Simulation summary

We ran TASK on a near-interface N vacancy complexed with 2 H atoms for Si3N4 on the polar faces of Al0.25Ga0.75N (within amorphous Si3N4, 1.2 Å from interface 1 (Al0.25Ga0.75N (0001), metal face, against Si3N4)) (remark: one site in one model; the same calculation in HSE06 missed its lab check) and found that its (+1/-1) charge transition level above the VBM of Al0.25Ga0.75N is 3.14 eV.
We ran TASK on a nitrogen dangling bond with two Ga neighbours and one Al neighbour plus an added F atom, near the interface of SiO2 grown on the polar faces of Al0.25Ga0.75N (d = 1.1 Å into Al0.25Ga0.75N, interface 2: N-polar Al0.25Ga0.75N(000-1)/SiO2) (remark: one site in one model; a lower structure may be missing; the passivant doesn't stay bonded at the defect; the defect moves or rebonds away from this site; the same calculation in HSE06 missed its lab check) and found that its (0/-1) charge transition level above the VBM of Al0.25Ga0.75N is 1.28 eV and its (-1/-2) charge transition level above the VBM of Al0.25Ga0.75N is 1.98 eV.
When interstitial oxygen close to the interface between Al2O3 and Al0.25Ga0.75N(0001) (0.5 Å into the Al0.25Ga0.75N from interface 1, the Ga face, (0001), of Al0.25Ga0.75N against Al2O3, bonded to 1 Al + 3 Ga at charge +2, bonded to 1 Al + 2 Ga at charge -2) is calculated with TASK (remark: one site in one model; a metastable level in HSE06; includes a wider rearrangement of the stack; its depth differs with its charge; the same calculation in HSE06 missed its lab check), the (0/-1) charge transition level above the VBM of Al0.25Ga0.75N is 2.44 eV.